DFT results

crystal	space group	theory	remark	result
BaBeB2O5	P21	r²SCAN	-	enthalpy of formation -2.8 eV atom⁻¹
SrSO4	Pmn2_1	HSE	-	theoretical Eg (direct) 8.01 eV
Ba2I2O3	P-3m1	HSE	-	theoretical Eg (direct) 3.20 eV
LaThI	P63mc	r²SCAN+rVV10	-	shear elastic modulus 22 GPa; elastic modulus 57 GPa
CuLuCaTe3	R3m	r²SCAN	-	theoretical energy gap 0.7 eV
LaLiS2	Pmmn	HSE	-	theoretical energy gap 2.2 eV
natrochalcite-type Mo2Co2NaO10H3	-	r²SCAN+U	-	ρ_calc 4.07 g/cm³
VMnCa2O6	P2_1/c	r²SCAN+U	-	V/N 11 Å³ per atom
Tc3Pa3Th4	P6_3mc	r²SCAN	-	net magnetization 0.0 μ_B/atom
Na2NiO2	C2/m	r²SCAN+rVV10	-	theoretical Eg (direct) 1.77 eV
NbRb2SCl5	P4mm	r²SCANh	-	theoretical energy gap 2.0 eV
KTaAs2O8	R-3	r²SCAN	-	shear elastic modulus 19.3 GPa; elastic modulus 42 GPa
CaCO3	P321	r²SCAN	-	net magnetization 0.0 μ_B/atom
Re2FeO8	C2/m	r²SCAN+U+rVV10	-	V/N 14 Å³ per atom
K2FeO3F	P-3m1	r²SCAN	the magnetic order is undecided	largest site-resolved magnetic moment 2.07 μB; net magnetization 0.00 T; magnetic energy difference ΔE = E_other − EFM (lowest-energy other order) 0.0 meV per magnetic atom
ordered Cs1.5Rb0.5Se	Pmc2_1	r²SCAN+rVV10	-	net magnetization 0.0 μ_B/atom
CuFeF6	R-3	r²SCAN	-	ρ_calc 4.24 g/cm³; E_coh 3.82 eV atom⁻¹
W2HfScB6	Amm2	r²SCAN	-	bulk modulus B 281 GPa
LuNiC	P42/mmc	r²SCAN	-	enthalpy of formation -0.5 eV atom⁻¹
SrBe3O4	P-62c	r²SCAN	-	optical dielectric constant calculated with r2SCAN 2.98
RuFe2V	P4mm	r²SCAN	-	V/N 13 Å³ per atom
1T-CrTe2	-	r²SCAN+rVV10	-	ρ_calc 6.54 g/cm³; decomposition energy ΔEd (compound minus competing phases) 18 meV atom⁻¹; E_coh 3.28 eV atom⁻¹; total DOS at the Fermi energy 0.43 per eV per atom
Ce2CoIn8	P4/mmm	r²SCAN	-	largest site-resolved magnetic moment 1.07 μB; net magnetization 0.00 T; abs((N_↑ − N_↓)/(N_↑ + N_↓)) at EF 0.0 %
V4Mn2O13	C2	r²SCAN+U	-	net magnetization 0.0 μ_B/atom